Formula  System  Theory  Remark  Hf 4f7/2 binding energy (referenced to the vacuum level of the adsorbate-free surface, calibrated to one measured line) [eV]
hydroxylated monoclinic HfO2(-111), with 2.3 terminal OH and 2.3 bridging OH per nm²  surface Hf atom (bonded to 6 O, and to F of the adsorbate; 1.5 Å below the adsorbate-free surface's top heavy atom; one of 3 alike) beside the adsorbed product of the step O-H* + MoF6 → O-MoF5* + HF, coverage 0.76 per nm²  r²SCAN ΔSCF on r²SCAN+rVV10 geometries  its lab check passed, but had no case like this; its calibration, in a metal, may not carry over; the product may have lower forms; less sure for a transition metal in a compound  21.67